[DFT (r2SCAN)] Zr2HfO(010) surface in Pnna, slab: large: adsorption energy E_ads of H at the r2SCAN level = -1.38 eV
[DFT (r2SCAN)] AlCr3C2(10-10) surface in P6_3/mmc: adsorption energy E_ads of H at the r2SCAN level = -0.55 eV